Hf5TaRu6 (Immm), (001) surface, 20.3 Å film by HSE06 (remark: doubtful: it includes the strain energy of another functional's geometry) => surface energy 2.30 J m⁻²
RhAsTe (P21/c), (010) surface, 12.3 Å film by PBEsol => surface energy 1.17 J m⁻²